crystal  space group  functional  computed direct band gap [eV]
radium actinium bismuth oxide (Ra2AcBiO6)  #12  hybrid DFT (HSE06)  3.81